DFT results

Compound  Symmetry  Functional  E_hull (compound itself excluded from the hull) [meV atom⁻¹]
Ca2 F3 La1 O4  Cmcm  r2SCAN  88
Be1 S3 Si1  P42/mnm  r2SCAN  34